DD-PBE0 on HSE06 geometries run on GaN, iron atom occupying a gallium lattice site complexed with an arsenic atom occupying a nitrogen lattice site, charge 0, spin 5/2, about C3v symmetry, nucleus: Ga with 3 N at 1.93 to 1.94 Å and 1 As at 2.27 Å, 3.8 Å from the atom with the most spin, mean of 3 alike finished: ⁶⁹Ga quadrupole coupling constant = 5.50 MHz, Voronoi atomic spin population ρ = 0.025 electrons